Computed values

With DFT-HSE06, we obtain for monoclinic (P21/c) HfO2 with Y on 12.5% of the cation sites and compensating vacancies on 3.12% of the O sites, with the dopants filling adjacent cation planes in turn, normal to the polar phase's c axis (stress-free, Hf28Y4O62 cell) (remark: not checked against measurements) a shortest edge of the pseudocubic cell of 5.163 Å, a middle edge of the pseudocubic cell of 5.192 Å and a longest edge of the pseudocubic cell of 5.324 Å.
With DFT-r2SCAN, we obtain for an O atom (bonded to 2 Ga and 2 Zn; 3.08 Å from the defect) at an O vacancy holding one H (charge +1; as H on metal; the missing O was bonded to 3 Ga; nearest metals Ga at 1.9 Å, Ga at 2.4 Å, Ga at 2.6 Å, Ga at 3.0 Å and Zn at 3.3 Å) in amorphous Ga-Zn oxide (Ga:Zn = 2:1) (remark: not checked against measurements; a learned potential made the glass; includes a lasting rearrangement of the glass; without the cell's charged background, about 0.2 eV higher per unit of positive charge; with the core hole its sign may differ) an initial-state O 1s binding-energy shift (relative to its element's mean in the defect-free film) of -0.19 eV and an initial-state O 1s binding-energy shift (relative to the same atom without the defect) of -0.28 eV.
With ωB97M-V/C-PCM//B3LYP-D4, we obtain for the cleavage of the SiHF-Si backbond by OH⁻ in water on an edge of the H-capped Si10 cage model of Si(100) (3 extra explicit H2O, [etchant] = 1 M, associative pathway) (remark: this method missed its lab check; in ωB97M-V/SMD it lies below a neighboring minimum, so is no barrier from that side) a Gibbs energy of the first transition state relative to the separated reactants (Si-O forms and 2 H transfers, 25 °C) of 35.8 kJ/mol.
With HSE06 on r²SCAN+rVV10 geometries, we obtain for polar orthorhombic (Pca21) Hf0.5Zr0.5O2 with Y on 6.25% of the cation sites, Gd on 6.25% of the cation sites and compensating vacancies on 3.12% of the O sites (stress-free, one quasi-random Hf14Zr14Y2Gd2O62 cell, uniform polarization reversal with oxygen crossing the cation planes, through Pbcm) (remark: 4f levels left out) a calculated band gap (at the transition state) of 4.77 eV.